r2SCAN predicts that MnFeSc2O6 (space group P21/c) has a formation energy per atom of -2.8 eV per atom.

HSEsol gives BaAgAs (space group P63/mmc) a formation energy per atom of -0.9 eV per atom.